| Compound | Space group | Theory | Hole effective mass (harmonic mean over directions) [m0] |
|---|---|---|---|
| BaBiS$_2$F | P4/nmm | r2SCAN | 0.648 |
| Pb$_4$Sn$_2$Nb$_2$O$_{13}$ | Imm2 | PBE | 1.108 |